First-principles data

formula & symmetry & measured & method & bulk modulus [GPa] \\
\hline
Sb4Te3Se3 & R3m, no. 160 & - & r²SCAN+rVV10 & 33 \\
Hf3Zr2Ni2 & C2/m, no. 12 & - & DFT (r2SCAN) & 124 \\
Ru2FeSi & Fm-3m & - & DFT (r2SCAN) & 270 \\
NiTaO4 & Cmmm, no. 65 & - & DFT (r2SCAN) & 195 \\
ScZr & P-6m2, no. 187 & - & DFT (r2SCAN) & 75 \\
B2 thorium monoantimonide & - & bulk modulus = 99 GPa (8-coordinate, high-pressure phase) & DFT (r2SCAN) & 82 \\
scandium chromite (ScCrO3) & Pnma, no. 62 & - & r²SCAN+U & 217 \\
ScZr3N4 & C2/m & - & DFT (r2SCAN) & 251 \\
TiZn2Sn & P4/mmm & - & DFT (r2SCAN) & 106 \\
Fe5Co4 & I4/mmm, no. 139 & - & DFT (r2SCAN) & 199 \\
ZrSeS & P3m1, no. 156 & - & r²SCAN+rVV10 & 36 \\
Sc2Fe3Ir & P63/mmc & - & DFT (r2SCAN) & 128 \\
Ta3Al2Si4 & C2, no. 5 & - & DFT (r2SCAN) & 177 \\
ZnAl2Se2S2 & C2, no. 5 & - & DFT (r2SCAN) & 48 \\
Ba2Sc2O5 & Ima2, no. 46 & - & DFT (r2SCAN) & 108 \\
Ti3CS & Cmcm, no. 63 & - & DFT (r2SCAN) & 174 \\